First-principles data

crystal	symmetry	method	HSE06 volume deformation potential of the minimum direct band gap [eV]
NbReO6	P-1	HSE06 under pressure (with r²SCAN+rVV10's cells and pressures)	1.76